First-principles data

r2SCAN+rVV10 gives yttrium- and cerium-doped Pca2_1 HfO$_2$ with the two dopants on 6.25% and 3.12% of the cation sites respectively and 1.56% of the O sites vacant for charge compensation (zero stress, single Hf$_{29}$Y$_2$CeO$_{63}$ SQS, lowest-energy unconstrained switching path found, 32 f.u. reversed) (remark: not checked against measurements; the saddle is unconfirmed; may be too low) a switching barrier E$_b$ of 50.5 meV per formula unit.

r2SCAN+rVV10//rev-vdW-DF2 predicts that IrF* → Ir* + F* on C-precovered Ir(111) (3.9 C/nm²) (slab cell with a surface area of 1.03 nm²) (remark: this method puts whole depositions too far uphill; the search may have missed a lower arrangement of the layer) has a reaction energy with each species adsorbed separately of 1.38 eV.

PBEsol on HSE06 geometries predicts that C on O's site next to C on Si's site in α-quartz SiO2 in P3221 (charge +1, spin 1/2, about C1 symmetry, nucleus: O with 2 Si at 1.60 to 1.62 Å, 2.79 Å from the atom with the most spin) has an isotropic hyperfine parameter a for ¹⁷O of -2.60 MHz, a ¹⁷O dipolar hyperfine coupling T (A∥ = a$_{iso}$ + 2T) of -3.25 MHz, a ¹⁷O NQCC of -4.61 MHz and a ∫(ρ↑ − ρ↓) dV over the atom's Voronoi cell of 0.019 electrons.

HSE06 on r2SCAN geometries predicts that an H atom (neighbours In at 1.90 Å (which has 5 O), In at 2.25 Å (4 O); nearest O at 2.71 and 2.80 Å) at an O vacancy holding one H (charge +1; as H on metal; the missing O was bonded to 3 In; nearest metals In at 2.1 Å, In at 2.3 Å, In at 2.4 Å, In at 2.9 Å and Zn at 3.2 Å) in amorphous In-Ga-Zn oxide (In:Ga:Zn = 10:1:1) (remark: such values missed their lab check, which had only other elements; a learned potential made the glass) has a ²H QCC (C_Q) of 0.033 MHz and a quadrupolar asymmetry parameter η$_Q$ of 0.65.

rev-vdW-DF2 gives the CH$_3$CH(CH)NC(CH$_3$)NCH(CH$_3$)CH$_3$ + O → CH$_3$CH(CH)NC(CH$_3$)NCH(CH$_2$)CH$_3$ + OH reaction with all species adsorbed on Co(0001) a C–H distance in the transition state, breaking bond of 1.42 Å, a TS H···O distance (bond formation) of 1.24 Å, an abs(ν$_{imag}$) at the TS, rigid slab of 1354 cm⁻¹, a q$_{Bader}$(ads) at the TS of -1.76 e and an E$_{ZPE}$(TS) − E$_{ZPE}$(IS) of -0.16 eV.

harmonic transition-state theory on r2SCAN+rVV10//rev-vdW-DF2 predicts that SiF$_2$N(CH$_3$)$_2$* → N(CH$_3$)$_2$* + SiF$_2$* over the Si-terminated (011) facet of IrSi (b < a < c) (remark: the same calculation in rev-vdW-DF2 missed its lab check on barriers) has a lg(k$_{fwd}$/s⁻¹) at 200 °C of 7.0, a lg(k$_{fwd}$/s⁻¹) at 300 °C of 8.1, a lg(k$_{fwd}$/s⁻¹) at 400 °C of 8.9 and a log10 of the reverse rate constant in s⁻¹ at 300 °C, per site at unit coverages of 9.7.

r2SCAN+rVV10 gives the reaction HexSH → C6H13S* + H* (by S-H scission, opening one of the surface's Si-N bonds; HexSH = hexanethiol) on amorphous Si$_3$N$_4$ with 4.3 NH$_2$ and 4.3 NH per 100 Å² of surface (in-plane cell area 1.16 nm²) (remark: this method missed its lab check on barriers; its edge-sharing tetrahedra may be unusually reactive; one patch of a glass that a learned potential made; the slab has a lower form) a barrier height measured from the adsorbed state of 0.74 eV and an energy of the transition state with respect to the separated reactants of -0.12 eV.

DD-RSH-CAM predicts that H$_{\mathrm{i}}$ in corundum-type Ga$_2$O$_3$ (remark: this method missed its lab check) has a most positive thermodynamically stable charge state of 1 e and a lowest charge state that is stable of 0.00 e.

DFT (r2SCAN) gives P on N's site in wurtzite AlN in P63mc (in its lowest form at each charge) (remark: one charge would lose its carrier to a band; not checked against measurements) a charge-state transition level (2+/1+) referenced to the VBM of -0.17 eV, a rate of change with pressure of E$_T$ − E$_V$ for the (+2/+1) level of 2 meV/GPa and a pressure coefficient of E$_C$ − ε(+2/+1) of 40 meV/GPa.

transition-state theory on r2SCAN+rVV10 gives the ligand transfer F* + AlCl(CH3)2 → Cl* + AlF(CH3)2, which hands Cl to a top Zn atom (originally bonded to 4 F and 1 O) on F-terminated wurtzite ZnO(10$\bar{1}$0) with 11.9 F/nm² (1.34 nm² slab cell) (remark: this method missed its lab check on barriers; a higher saddle may lie on the way; a lower path may exist; the products lie above the transition state; the surface is metastable, as it has a lower form) a log10(k/s⁻¹) from the adsorbed state at 150 °C of 8.8, a log10(k/s⁻¹) from the adsorbed state at 250 °C of 9.5 and a log10(k/s⁻¹) from the adsorbed state at 350 °C of 10.0.

r2SCAN+rVV10//rev-vdW-DF2 gives CCC(C)CCHC(C)O* on Ru(10$\bar{1}$1) (remark: the same calculation in rev-vdW-DF2 missed its lab check) a ΔE$_{form}$ with CH$_4$, H$_2$O and H$_2$ gases as the energy reference of 10.68 eV.

harmonic transition-state theory on rev-vdW-DF2 predicts that the reaction acac* → CH3CCHC(CH3)O* + O* on Al-terminated RuAl(100) (acac: acetylacetonate) (remark: this method missed its lab check on barriers) has a lg(k$_{fwd}$/s⁻¹) at 200 °C of 6.7, a lg(k$_{fwd}$/s⁻¹) at 300 °C of 7.9, a lg(k$_{fwd}$/s⁻¹) at 400 °C of 8.7 and a log10 of the reverse rate constant in s⁻¹ at 300 °C, per site at unit coverages of 5.8.

DFT (r2SCAN) gives a C$_{\mathrm{Si}}$-O$_{\mathrm{i}}$ pair in Si (charge 0, Cs symmetry, atom: the defect's O, with 2 Si as neighbours) a Si-O-Si angle of 161 °.

transition-state theory on optB88-vdW//r2SCAN+rVV10 (no better than guessing on published processes) predicts that the initial uptake of (1-ethyl-1,4-cyclohexadiene)(ethylbenzene)ruthenium after the inhibitor aniline (100 Pa; a full layer wherever it stays) on bare TiN(100) surface relative to an amorphous Si$_3$N$_4$ surface with NH$_2$ and NH densities of 4.3 and 4.3 nm⁻² (p$_{precursor}$ = 10 Pa) (remark: r2SCAN+rVV10 missed its lab check on sticking probabilities; first steps on ideal surfaces, not a film's selectivity; one patch of a glass that a learned potential made; the limits are for a further step that takes 1 s or no time; the slab has a lower form; this approach missed its lab check on selectivity; uptake on Si3N4 is rough; uptake on TiN(100) is rough) has a log₁₀ of uptake rate on TiN(100) over Si$_3$N$_4$ (lower limit, 150 °C) of -57.4, a log₁₀ of uptake rate on TiN(100) over Si$_3$N$_4$ (lower limit, 250 °C) of -46.1, a log₁₀ of uptake rate on TiN(100) over Si$_3$N$_4$ (lower limit, 350 °C) of -38.5, an upper bound of the log10 uptake-rate ratio of TiN(100) to Si$_3$N$_4$ at 150 °C of -50.8, an upper bound of the log10 uptake-rate ratio of TiN(100) to Si$_3$N$_4$ at 250 °C of -42.3 and an upper bound of the log10 uptake-rate ratio of TiN(100) to Si$_3$N$_4$ at 350 °C of -36.4.

PBE0-D3(BJ)//ωB97X-D3(BJ) gives the gas-phase dissociative ionization e⁻ + AlMe2(PH3) → AlMe2 + PH3⁺ + 2 e⁻ (remark: not checked against measurements) an E$_{th}$ (thermochemical, 0 K) of 10.22 eV.

LAK on r2SCAN geometries predicts that an O atom (bonded to 3 In and 1 Zn; 3.82 Å from the defect) at interstitial H (charge +1; as a hydroxyl; nearest metals Zn at 2.2 Å, Zn at 2.3 Å, In at 2.7 Å, In at 2.7 Å and In at 2.8 Å) in a-In–Ga–Zn–O with cation ratio In:Ga:Zn = 4:1:1 (remark: such values missed their lab check; a learned potential made the glass; includes a lasting rearrangement of the glass) has a ¹⁷O quadrupole coupling C_Q (eQV_zz/h) of 3.61 MHz.

ωB97M-V//ωB97X-D3(BJ) predicts that gaseous ReOCl3 (name: trichlorooxorhenium) has a weight of Re-centered 5d orbitals in the relaxed anion's excess-electron orbital of 74 %, a weight of Cl-centered 3p orbitals in the relaxed anion's excess-electron orbital of 22 % and an excess-electron orbital RMS radius (optimised anion) of 1.6 Å.

r2SCAN ΔSCF on r2SCAN+rVV10 geometries gives a surface Ga atom (bonded to 3 O, and to O of the adsorbate; 1.0 Å below the adsorbate-free surface's top heavy atom) beside adsorbed atomic O on a-InGaZnO$_4$ (6.9 OH/nm²) (adsorbed at an areal density of 0.86/nm²) (remark: its lab check passed, but had no case like this; one small patch, and a learned potential made the glass; the surface is metastable, as it has a lower form; a bond of the surface opens) a gallium 2p3/2 core-electron binding energy shift (ΔCEBE) from the same level in the substrate of 0.42 eV, a Ga 2p3/2 XPS shift due to initial-state effects, measured from the substrate's own peak of -0.09 eV and a final-state component of the Ga 2p3/2 CLS (referenced to the substrate line) of 0.51 eV.

r2SCAN+rVV10 predicts that a free-standing HfO$_2$ slab (parent phase: polar orthorhombic Pca21, orientation: (111), cation layers: 5) (polar axis ∥ c, double-sided H$_2$O adsorption at 5 per 45 Å² per face) (remark: not checked against measurements) has a mean Bader charge on H$_2$O bonded to 1 cation at the positive polar face of -0.02 e.

DFT (r2SCAN) predicts that an In atom (bonded to 6 O; 3.42 Å from the defect) at an O vacancy holding one H (charge -1; as H on metal; the missing O was bonded to 2 In and 1 Ga; nearest metals Ga at 1.9 Å, In at 2.2 Å, In at 2.5 Å, In at 3.5 Å and In at 3.7 Å) in a-In–Ga–Zn–O with cation ratio In:Ga:Zn = 3:1:1 (remark: such values missed their lab check, which had only other elements; a learned potential made the glass; it may ionize in a larger cell; metals trap two of the electrons, and in HSE06 such forms are almost never as stable as charge +1) has a ¹¹⁵In C_Q of -233 MHz and a quadrupolar asymmetry parameter η$_Q$ of 0.84.

RPBE//rev-vdW-DF2 gives *Al(CH$_3$CH(CH$_2$)CH$_3$)2(Me-amd) → *Al(CH$_3$CH(CH$_2$)CH$_3$)2 + *Me-amd over Al$_3$Sc(111) (Al/Sc-terminated) (Me-amd: N,N'-dimethylacetamidinate) an apparent activation barrier, referenced to the gas-phase reactant of 0.89 eV.

ωB97M-V/C-PCM//B3LYP-D4 predicts that the splitting of Si(OH)F$_2$-OSi(OH)$_3$ (model cluster for SiO$_2$) at its Si–O bond by the HF$_2$⁻ anion together with the NH$_4$⁺ cation in aqueous medium (associative route in 1 M pre-associated etchant with 3 extra explicit solvent waters) (remark: this method missed its lab check; the change with temperature is unreliable) has a log10 k (Eyring, per bond, k in s⁻¹, 80 °C, 1 M preassociated etchant) of 6.6.

RPBE//r2SCAN+rVV10 predicts that an inhibitor layer of 1,2-ethanedithiol (bound by ethanedithiol → C2H5S2* + ½ H2) on TiN(100) (clean surface) (in-plane cell area 1.78 nm²) (remark: r2SCAN+rVV10 missed its lab check on layers' densities and losses) has an incremental reaction energy per molecule from 0 to 0.6 molecules per nm² of -0.74 eV, an incremental reaction energy per molecule from 0.6 to 1.1 molecules per nm² of -0.80 eV, an incremental reaction energy per molecule from 1.1 to 1.7 molecules per nm² of -0.64 eV, an incremental reaction energy per molecule from 1.7 to 2.2 molecules per nm² of -0.59 eV, an incremental reaction energy per molecule from 2.2 to 2.8 molecules per nm² of -0.20 eV and an incremental reaction energy per molecule from 2.8 to 3.4 molecules per nm² of 0.20 eV.

scalar-relativistic MP2 predicts that a neutral Xe atom interacting with a neutral W atom in vacuum (lowest-lying state found, classical elastic scattering, repulsive part of the interaction, vs. relative kinetic energy) (remark: not checked against measurements; less sure, as one determinant describes the pair poorly) has a transport cross section at 100 eV of 5.94 Å², a transport cross section at 300 eV of 3.80 Å² and a transport cross section at 1000 eV of 2.16 Å².

ωB97M-V//PBE0-D3(BJ) gives the gas-phase reaction Al(N(CH3)2)2(EtCp) → Al(cyclo[C(CH2)CHCHCHCH])(N(CH3)2)2 + CH3 (remark: not checked against measurements) a ΔH$_{rxn}$ at 298 K of 329.6 kJ/mol.

ωB97M-V//ωB97X-D3(BJ) gives gaseous (SiMe2O)3 (name: hexamethylcyclotrisiloxane) a vertical IE of 9.70 eV and an IE_ad of 9.16 eV.

r2SCAN-D4//ωB97X-D3(BJ) predicts that electron-impact ion-pair formation from gas-phase VI$_3$ giving VI$_2$⁺ and I⁻ (remark: not checked against measurements) has an E$_{th}$ (thermochemical, 0 K) of 7.60 eV.

DLPNO-CCSD(T)/CBS//B3LYP-D4 plus ωB97M-V/SMD solvation with no outer waters predicts that the ligand substitution reaction [Ir(NH$_3$)(H$_2$O)$_5$]³⁺ + NH$_3$ → [Ir(NH$_3$)$_2$(H$_2$O)$_4$]³⁺ + H$_2$O in water (remark: the same calculation in ωB97M-V/SMD missed its lab check; the method's mean absolute error on like measurements is 9.5 log units) has a log K for binding at 25 °C of 15.8.

DFT-PBEsol gives RP Sr$_3$Ti$_2$O$_7$ ((001) film at -3% biaxial strain, space group Ccce, the ideal Ruddlesden-Popper cell's axes a ≤ b) (remark: the same calculation in r2SCAN+rVV10 missed its lab check; r2SCAN+rVV10 missed a lab check of how strain shifts anatase's soft mode) an ω$_{soft}$ (E ∥ a) of 142 cm⁻¹, a soft-mode frequency (E ∥ b) of 142 cm⁻¹, a c-axis soft-mode frequency of 210 cm⁻¹, a relative weight of the soft mode in the phonon part of the permittivity (E ∥ a) of 0.11, a soft-mode fraction of the ionic dielectric tensor component ε$_{ion}$,bb of 0.11 and a fractional soft-mode contribution to ε$_{ion}$ along c of 0.45.

rev-vdW-DF2 gives an isolated Ir adatom on O-covered Mo(110) (0.5 ML O in threefold hollows, 2×1 structure) (remark: the same calculation in r2SCAN+rVV10 missed its lab check on metal adatoms; the adatom is metastable, as it's lower once it enters or rearranges the surface) an E$_{ads}$ (vs. isolated atom, negative = bound) of -6.107 eV.

ωB97M-V//ωB97X-D3(BJ) gives the gas-phase electron–SiCl$_2$Br$_2$ collision process yielding the SiCl$_2$Br⁺ fragment ion, a neutral Br atom and 2 free electrons (remark: not checked against measurements) an E$_{th}$ (thermochemical, 0 K) of 11.53 eV.

r2SCAN+rVV10 gives interstitial H at the coincidence interface of Pnma NiSi(010) with two sheets of graphene (one solute atom per 1.13 nm², matched at 4:21 surface cells, rotated by 12.6°, graphene strained by 2.4% and 1%) (remark: not checked against measurements; an idealized interface, with no sites tried inside the graphene) a free-surface segregation energy from an interstitial site in bulk NiSi (negative if bound) (solute on the graphene fracture surface) of 0.36 eV.